{"compound": "NH2/NH-terminated β-Si3N4(0001) (6.0 NH2 nm⁻², 6.0 NH nm⁻²)", "system": "band of the antisymmetric Si-Cl stretch of Cl bonded to Si (one mode per cell) at the reacting site after the step N-H* + SiHCl3 → N-SiHCl2* + HCl, lateral cell size 1.5 nm²", "method": "r2SCAN+rVV10", "remark": "the product may have lower forms", "mean length of the stretching bonds [Å]": 2.057, "Cartesian force constant between the bond's two atoms (along the bond) [eV/Å²]": 13.6}
{"compound": "clean (0001) surface of ruthenium", "system": "band of the symmetric Ru-O stretch of O bonded to three Ru (one mode per cell) at the reacting site after the step OMe* → O* + CH3* (earlier: OMe is adsorbed alone), lateral cell size 1.0 nm²", "method": "r2SCAN+rVV10", "remark": "the product may have lower forms", "mean length of the stretching bonds [Å]": 1.992, "Cartesian force constant between the bond's two atoms (along the bond) [eV/Å²]": 9.5}
{"compound": "alpha-cristobalite SiO2 (101) surface carrying 4.9 × 10¹⁴ single silanols/cm²", "system": "band of the symmetric Hf-Cl stretch of Cl bonded to Hf (mixed with the skeletal bend at Hf bonded to three Cl and three O; one mode per cell) at the reacting site after the step Ta-O-H* + HfCl4 → Ta-O-HfCl3* + HCl (earlier: TaCl5 binds at O-H and loses Cl as HCl, then H2O replaces the grafted group's Cl with OH, releasing HCl (four times)), lateral cell size 1.6 nm²", "method": "rev-vdW-DF2", "remark": "the product may have lower forms", "mean length of the stretching bonds [Å]": 2.396}
{"compound": "hydroxylated α-Al2O3(0001), with 15.3 bridging OH per nm²", "system": "band of the Si-O stretch of O bonded to two Al and Si (mixed with the bend of OH bonded to two Al; skeletal bend at Si bonded to three C and O; one mode per cell) at the reacting site before the step O-SiMe3* + AlMe3 → O-AlMe2* + SiMe4 (earlier: SiMe3(NMe2) binds at O-H and loses NMe2 as HNMe2), 1.4 nm² cell", "method": "r2SCAN+rVV10", "mean length of the stretching bonds [Å]": 1.650, "Cartesian force constant between the bond's two atoms (along the bond) [eV/Å²]": 22.7, "share of the named motion in the band [%]": 35}